{"compound": "the gas-phase dissociative ionization e⁻ + RuCpCl(CO) → RuCp(CO) + Cl⁺ + 2 e⁻", "method": "r2SCAN-D4//ωB97X-D3(BJ)", "remark": "not checked against measurements", "0 K thermochemical threshold energy [eV]": 17.17}
{"compound": "interstitial H near the interface of SiO₂ on Si₀.₇₅Ge₀.₂₅(110) strained to Si", "system": "Si₀.₇₅Ge₀.₂₅, 8.5 Å from interface 2, bonding to Si: 2 at charge +1, 1 at charge -1", "method": "DFT-HSE06", "remark": "one site in one model; a metastable level; this method missed its lab check; includes rebonding", "position of the vertical +1 → 0 level above the top of the valence band of Si₀.₇₅Ge₀.₂₅ [eV]": 0.91, "E_rel (q: +1 → 0, after the vertical transition) [eV]": 0.20, "offset ΔQ of the potential energy minima in the configuration coordinate diagram, +1/0 [amu^½ Å]": 4.6}
{"compound": "Si vacancy on the Rh/Si-terminated (100) surface of B20 RhSi", "system": "non-reconstructed surface, lowest-γ termination", "method": "DFT-r2SCAN", "remark": "this method missed its lab check on pure metals' adatoms", "migration barrier Em along the faster of two orthogonal in-plane axes [eV]": 1.30, "activation energy of diffusion, formation plus migration (along the faster of two perpendicular surface axes, stoichiometric crystal at 300 °C) [eV]": 1.91, "energy barrier to surface migration in the slower of two mutually perpendicular directions [eV]": 1.70, "activation energy of diffusion, formation plus migration (along the slower of two perpendicular surface axes, stoichiometric crystal at 300 °C) [eV]": 2.30}
{"compound": "dissociation of adsorbed CH₂CCCHCHCH into adsorbed CH₂CCCHCHC and H on the Al/Ir-terminated IrAl(110) surface", "method": "optB88-vdW//rev-vdW-DF2", "remark": "not checked against measurements", "reaction energy with each species adsorbed separately [eV]": -0.02}
{"compound": "N at the coincidence interface of Cu(111) with β-Si3N4(0001)", "system": "most stable interstitial site, one solute atom per 0.50 nm², matched at 9:1 surface cells, rotated by 0°, Si3N4 strained by -0.3% and -0.3%", "method": "DFT-r2SCAN", "remark": "not checked against measurements; an idealized interface, with no sites tried inside the Si3N4", "E_seg relative to an interstitial site in bulk Cu (negative if bound) [eV]": -1.94}
{"compound": "the gas-phase dissociative ionization e⁻ + GaMe2(NEt2) → GaMe(NEt2)⁺ + CH3 + 2 e⁻", "method": "B2GP-PLYP-D3(BJ)//ωB97X-D3(BJ)", "remark": "not checked against measurements", "0 K thermochemical threshold energy [eV]": 8.86}
{"compound": "the gas-phase dissociation GeMe3(OPh)⁻ → GeMe2(OPh)⁻ + CH3", "method": "ωB97M-V//ωB97X-D3(BJ)", "remark": "not checked against measurements; the ion is at best metastable", "0 K dissociation energy [eV]": 0.78}
{"compound": "H-terminated Si₀.₅Ge₀.₅(100)-(2×1) surface with one H per dimer atom", "system": "etch step (*Ge)(*GeH)(*Si)SiF + HF(g) → (*Ge)(*Si)SiF2 + *GeH2 (HF breaking the Si-Ge dimer bond), Si site, starting bonds (Å): F 1.61, Si 2.36, Ge 2.39, Ge 2.45, cell 1.22 nm²", "method": "r2SCAN+rVV10", "remark": "this method missed its lab check on barriers; one random arrangement of the alloy", "ΔE‡ relative to the adsorbed state [eV]": 1.37, "energy of the TS referenced to the separated reactants [eV]": 0.99, "activation energy of the reverse reaction [eV]": 2.51}
{"compound": "the aqueous cleavage of the Si-N bond of Si(OH)3-NHSiH3 (a cluster model of silicon nitride) by OH⁻", "system": "3 further explicit waters, etchant at 1 mol/L, associative path", "method": "ωB97M-V/SMD//B3LYP-D4", "remark": "this method missed its lab check", "electronic energy ΔE of the product complex referenced to the free reactants [kJ/mol]": -107.8}
{"compound": "4H-SiC", "system": "Hᵢ-N_C, 4H polytype, charge +1, spin 1/2, on the quasi-cubic site of C, about Cs symmetry, nucleus: Si with 4 C at 1.88 to 1.89 Å, 3.99 Å from the atom with the most spin", "method": "DD-PBE0 on HSE06 geometries", "remark": "this charge is never the stable one; the isotropic part lacks core polarization", "isotropic ²⁹Si hyperfine parameter A_iso [MHz]": -23.9, "²⁹Si dipolar hyperfine coupling T (A∥ = a_iso + 2T) [MHz]": -2.65}
{"compound": "H_i defect in amorphous In-Ga oxide, cation ratio In:Ga = 1:2", "method": "DFT-HSE06", "remark": "a learned potential made the glass; not checked against measurements", "standard deviation over sites of the lowest single-hop barrier for proton transfer to another O, charge +1 [eV]": 0.35}
{"compound": "OH⁻ formation from RuCl₂(OH) by gas-phase DEA with loss of neutral RuCl₂", "method": "PBE0-D3(BJ)//ωB97X-D3(BJ)", "remark": "not checked against measurements; a ground state's spin is unsure", "0 K thermochemical threshold energy [eV]": 0.87}
{"compound": "ferroelectric o-phase (Pca21) Hf₀.₅Zr₀.₅O₂ (111) layer between two grounded Ru (0001) contacts", "system": "6 cation planes thick, ordered alloy, hcp Ru strained to fit the film, abrupt single-domain model, polarization counted from cubic fluorite, with 1/2 O added and 1/2 H added for each outermost cation at its top interface, at the bottom electrode", "method": "r2SCAN+rVV10", "remark": "this method missed its lab check; includes any change in the interface's bonding", "ΔφBn on switching P from pointing toward the electrode to pointing away from it [eV]": -0.09, "thick-film-scaled change in the interfacial barrier EC − EF on ferroelectric switching (P away from minus toward the electrode) [eV]": -0.08, "effective electrode screening length (λ_eff) [Å]": -0.011}
{"compound": "polar orthorhombic (Pca21) Hf0.5Zr0.5O2 with Dy on 6.25% of the cation sites and compensating vacancies on 1.56% of the O sites", "system": "stress-free, one quasi-random Hf15Zr15Dy2O63 cell", "method": "DFT-HSE06", "remark": "not checked against measurements", "ε∞ (mean)": 4.49}
{"compound": "Si", "system": "point defect Sc_Si, total magnetic moment 0 μB for q = +1 and 1 μB for q = 0, metastable configuration at q = +1", "method": "HISS", "remark": "such values missed their lab check", "energy of the effective phonon mode at charge +1, 1D configuration coordinate for the +1/0 transition [meV]": 14, "relaxation energy in charge state 0, from the equilibrium geometry of charge state +1 [eV]": 0.21, "Huang-Rhys parameter for charge state 0, from the relaxed geometry of charge state +1": 14, "energy of the effective phonon mode at charge 0, 1D configuration coordinate for the +1/0 transition [meV]": 15, "luminescence band width at 0 K for capture of an electron by the defect with charge +1 [eV]": 0.06}
{"compound": "Al8Mo3", "space_group": "C2/m, monoclinic", "system": "Cl incorporated on the Al sublattice, the 4i Al position whose shortest interatomic distance is 2.55 Å, to Mo, lattice parameter β = 101°", "method": "LAK + defect scattering theory", "remark": "not checked against measurements; only the initial slope, as a whole at.% may add far less; may not be converged with the cell's size", "direction-averaged residual resistivity per atomic percent in the dilute limit [μΩ cm per at.%]": 343}